IrIn6O12 (10-11) surface (space group R-3), outermost layer InO2, subsurface In, from the bulk band edges by HSE06 hybrid DFT -> ionization energy 7.36 eV